DFT results

## baddeleyite-type HfO$_{2}$, complex formed by N on the O site and Ta on the Hf site, charge +1, spin 1/2, on the O site with 3 Hf at a mean 2.08 Å, about C1 symmetry, nucleus: Hf with 6 O at 2.03 to 2.24 Å and 1 N at 2.22 Å, 2.22 Å from the atom with the most spin
r2SCAN on HSE06 geometries results
remark: this charge is never the stable one
net unpaired spin inside the atomic Voronoi polyhedron: -0.008 electrons

## 3C-SiC [F-43m], W on Si's site, 3C polytype, charge 0, spin 1, about Td symmetry, nucleus: Si with 4 C at 1.88 to 1.89 Å, 5.35 Å from the atom with the most spin, mean of 12 alike
HSE06 results
net unpaired spin inside the atomic Voronoi polyhedron: 0.001 electrons